Simulation summary

optB86b-vdW gives Ta$_2$Al$_3$Co$_3$ (C222, #21) (remark: doubtful: it includes the strain energy of another functional's geometry) a ΔE$_{mix}$ vs. I4/mmm TaAl$_3$ and I4/mmm TaCo$_3$ of 98.84 meV/atom.